Calculated properties

WC run on ScVF6 in Fm-3m finished: density of states within about 0.4 eV of the Fermi level = 0.491 states/eV per atom, spin polarisation near the Fermi level = 100 %, largest spin moment on one atom = 1.805 μB
hybrid DFT (HSE06) run on Pu2Zn3Ga in R-3m finished: density of states within about 0.4 eV of the Fermi level = 0.687 states/eV per atom, spin polarisation near the Fermi level = 49.54 %, largest spin moment on one atom = 5.075 μB
GAM run on WTiSi3C5 in P3m1 (remark: doubtful: the cell's symmetry or starting geometry may have kept it from a lower structure) finished: density of states within about 0.4 eV of the Fermi level = 0.310 states/eV per atom
DFT (r2SCAN) run on CoPdNi4 in Cm finished: density of states within about 0.4 eV of the Fermi level = 1.030 states/eV per atom, spin polarisation near the Fermi level = -72.68 %, largest spin moment on one atom = 2.038 μB